Calculated properties

formula, theory, theoretical energy band gap [eV]
orthorhombic perovskite RbNbO3, PBE0, 4.26